First-principles data

[LDA] polar orthorhombic (Pca21) Hf0.5Zr0.5O2 with Mg on 3.12% of the cation sites and compensating vacancies on 1.56% of the O sites, (001) film at +2% biaxial strain, one quasi-random Zr16Hf15MgO63 cell, lowest unconstrained path found for polarization reversal in 32 formula units (remark: not checked against measurements; the path passes a structure below both polar states; its saddle is one of uniform reversal): energy barrier to polarisation reversal, ΔEb = 22.8 meV per formula unit
[r²SCAN] amorphous mixed oxide of indium, gallium and zinc in the atomic proportions 2:3:1, O atom (bonded to 3 In and 1 Zn; 3.15 Å from the defect) at an O vacancy (charge 0; the missing O was bonded to 2 In, 1 Ga and 1 Zn; nearest metals Ga at 1.6 Å, In at 1.7 Å, Zn at 2.1 Å, In at 2.5 Å and In at 3.5 Å) (remark: not checked against measurements; a learned potential made the glass; with the core hole its sign may differ): initial-state O 1s core-level shift (CLS) from the mean O binding energy in the defect-free film = -0.24 eV, initial-state ΔBE(O 1s) vs. the same atom without the defect = -0.03 eV
[CCSD(T)//ωB97X-D3(BJ)] gaseous ZrH2F, name: fluorodihydridozirconium (remark: not checked against measurements): vertical ionisation energy (VIE) = 7.83 eV, adiabatic ionization energy (AIE) = 7.52 eV
[HSE06 on r2SCAN geometries] InGaZnO4 in the amorphous state, O atom (bonded to 3 In; 3.69 Å from the defect) at an O vacancy holding one H (charge -1; as H on metal; the missing O was bonded to 1 In, 2 Ga and 1 Zn; nearest metals Ga at 2.0 Å, Zn at 2.0 Å, Ga at 2.2 Å, In at 2.4 Å and Zn at 3.3 Å) (remark: such values missed their lab check; a learned potential made the glass; it may ionize in a larger cell; metals trap two of the electrons, and in HSE06 such forms are almost never as stable as charge +1): C_Q (e²qQ/h) of ¹⁷O = 5.44 MHz
[r²SCAN] dangling-bond center As2O≡In• near the interface between HfO2 and an In-terminated InAs(001) substrate, 0.3 Å into the InAs from interface 1, the upper cation-terminated (001) face of InAs against HfO2, total charge 0, reaction: In• + H2 → In-H + H (remark: one path at one site in one model; the released atom ends up bonded, not free; an end point may not be fully relaxed; the path dips below its end; only H's modes are counted; not checked against measurements): zero-point energy of the transition state minus that of the reactant state, with hydrogen = -0.125 eV, zero-point correction to the forward migration or reaction barrier for ²H = -0.089 eV, ZPVE correction to the reverse reaction barrier with H = -0.060 eV, change in reverse barrier height due to zero-point energy, D case = -0.042 eV, ZPE correction to the reaction energy (H) = -0.066 eV, zero-point energy contribution to ΔE of reaction, with deuterium = -0.046 eV
[RPBE on rescaled rev-vdW-DF2 geometries] substitutional C at the Ni site 4.2 Å below the Al/Ni-terminated NiAl(110) surface, C relaxes off the site (remark: the same calculation in rev-vdW-DF2 missed its lab check on pure metals): substitution energy E_sub with μ_C = E(CH4) − 2 E(H2) in the gas phase and μ_Ni from FM bulk Ni = 4.92 eV
[DD-PBE0] two H at a single O vacancy site in amorphous In Ga oxide with In and Ga in the atomic ratio 1:2, mean over sites (remark: a learned potential made the glass; not checked against measurements): lowest barrier for a single H hop between metal atoms, charge state 0 = 0.95 eV
[PBEsol + Boltzmann transport] fcc Cu(100) with one adsorbed Cu atom per cell, 102 Å² surface cell (remark: the same calculation in r2SCAN missed its lab check): diffusivity of surface scattering, 1 - p (0 if perfectly specular) = 0.149, thickness-normalized surface resistivity contribution, Δρ·t per surface, thick film = 1.71 μΩ cm nm, σ_diff per defect = 14.6 Å², Δ(ρt)/nd with nd in nm⁻² (clean surface as reference) = 1.68 μΩ cm nm
[r2SCAN (VASP)] Si in P63/mmc, #194, substitutional Sc on the Si site at the I3 (T2) (0001) stacking fault, charge -1 (remark: not checked against measurements; a lower structure may be missing): ΔE_seg (site adjacent to the fault plane, nearest position, negative = segregation favored) = 0.125 eV, segregation energy at the lowest-energy site near the fault (negative = bound) = 0.043 eV
[GGA-PBEsol] asymmetric Σ3 (441)//(225) tilt boundary about [1-10] in BCC W (remark: not checked against measurements): interfacial work of separation = 5.54 J/m²
[transition-state theory on r2SCAN+rVV10] TiN(100) (clean surface), reaction Ru(EtCp)(dmpd) → Ru(EtCp)* + dmpd* (Ru(EtCp)(dmpd) = (2,4-dimethylpentadienyl)(ethylcyclopentadienyl)ruthenium) at a full inhibitor layer of aniline (bound by aniline → C6H6N* + ½ H2; 4.5 per nm²), less one molecule per cell,, 1.78 nm² cell, gas at 10 Pa (remark: not checked against measurements; a structure isn't fully relaxed; from a constrained structure, not a true saddle; its electronic state is in doubt; the final products' energy is unknown; the inhibitors move aside, over an unknown barrier; with estimated vibrations): log₁₀ of the net reaction rate per surface site (s⁻¹) at 150 °C, side reactions ignored = -44.3, log₁₀ of the net reaction rate per surface site (s⁻¹) at 250 °C, side reactions ignored = -36.1, log₁₀ of the net reaction rate per surface site (s⁻¹) at 350 °C, side reactions ignored = -30.6
[RPBE on r2SCAN+rVV10 geometries] one Ga atom on free-standing nanoporous graphene with a pore made by removing one carbon hexagon, its 6 rim atoms replaced by N (remark: the same calculation in r2SCAN+rVV10 missed its lab check): maximum binding energy over all sites, relative to the free atom (positive = bound) = 3.13 eV, energy at the top of the pass-through barrier, relative to the atom far from the sheet = -3.04 eV, energy relative to an adatom on the pristine sheet at its deepest site = -2.65 eV, energy at the through-sheet saddle point with respect to an adatom on the defect-free sheet = -2.56 eV